Simulation summary

We ran r2SCAN meta-GGA on technetium trioxide (space group Pm3̄m, #221) and found that its magnetic moment per atom is 0.00 μB per atom.
We ran r²SCAN+rVV10 on TaSn₂Se₂ (space group Fmm2, #42) and found that its magnetic moment per atom is 0.00 μB per atom.
We ran r²SCAN+rVV10 on TcGa2Sn (space group P-421m) and found that its magnetic moment per atom is 0.00 μB per atom.
When Be2AlPN4 (space group Pmn21) is calculated with HSE06 hybrid DFT, the magnetic moment per atom is 0.00 μB per atom.
When SnCdAg₂Te₄ (space group I4̄, #82) is calculated with r2SCAN meta-GGA, the magnetic moment per atom is 0.00 μB per atom.
We ran r2SCAN meta-GGA on SrTl₂O₂ (space group P3̄m1, #164) and found that its magnetic moment per atom is 0.00 μB per atom.
We ran r2SCAN meta-GGA on AlZn₃ (space group P4/mmm, #123) and found that its magnetic moment per atom is 0.00 μB per atom.
We ran r²SCAN+rVV10 on SnCdNa₂S₄ (space group Pmn2₁, #31) and found that its magnetic moment per atom is 0.00 μB per atom.
When SrCsAsO₃ (space group P2₁/c, #14) is calculated with r2SCAN meta-GGA, the magnetic moment per atom is 0.00 μB per atom.
We ran r2SCAN meta-GGA on AlFe₄Si₃ (space group Im3̄m, #229) and found that its magnetic moment per atom is 0.00 μB per atom.
We ran r2SCAN meta-GGA on OsRe₂Zr₆ (space group Cmcm, #63) and found that its magnetic moment per atom is 0.00 μB per atom.
When Ag₇CuMg₈Sb₈ (space group C2, #5) is calculated with r²SCAN+rVV10, the magnetic moment per atom is 0.00 μB per atom.
When copper(II) tantalate (space group C2/m, #12) is calculated with r²SCAN+U, the magnetic moment per atom is 0.00 μB per atom.
When indium sulfide bromide (space group P2₁/c, #14) is calculated with HSE06 hybrid DFT, the magnetic moment per atom is 0.00 μB per atom.
We ran r2SCAN meta-GGA on MgBaO₂ (space group P3₁21, #152) and found that its magnetic moment per atom is 0.00 μB per atom.
We ran r2SCAN meta-GGA on Zn₂GeP₂Se (space group I4̄m2, #119) and found that its magnetic moment per atom is 0.00 μB per atom.
When radium oxide (space group Fm3̄m, #225) is calculated with r2SCAN meta-GGA, the magnetic moment per atom is 0.00 μB per atom.
We ran r2SCAN meta-GGA on InAgSr₂P₂H₂ (space group Pmna, #53) and found that its magnetic moment per atom is 0.00 μB per atom.
We ran HSE06 hybrid DFT on AlCuSi₂P₄ (space group I4̄2m, #121) and found that its magnetic moment per atom is 0.00 μB per atom.
We ran r2SCAN meta-GGA on MgZn2-type CdCu₂ and found that its magnetic moment per atom is 0.00 μB per atom.
When Mo₂SiSe₂S₄ (space group P2₁/m, #11) is calculated with r²SCAN+rVV10, the magnetic moment per atom is 0.00 μB per atom.
We ran r2SCAN meta-GGA on ordered GaSb₀.₈P₀.₂ (space group I4̄, #82) and found that its magnetic moment per atom is 0.00 μB per atom.
We ran r²SCANh on ZnGa2SiAs4 (space group I-42m) and found that its magnetic moment per atom is 0.00 μB per atom.
We ran r2SCAN meta-GGA on Cr₃Cs₂Te₄ (space group C2/c, #15) (remark: the magnetic order is undecided) and found that its magnetic moment per atom is 0.00 μB per atom.